First-principles data

formula  symmetry  method  calculated electronic band gap [eV]
In1 S1 Se1  P2_1/c  HSE  2.12
Mn1 O12 P3 Sr1 Ti1  Cc  HSE  2.77
YIn2GaS6  C2/c  HSE  2.75
Ag1 Ru1 Y2  P4/mmm  r²SCAN  0.00
Cs2CaMnI6  P-3m1  HSE  3.78
F4 Li1 Pb1 Tl1  P2_1/m  HSE  5.34
Mg(HF2)2  Fddd  HSE  9.91
As1 Ca1 Na1 O4  Pnma  HSE  5.71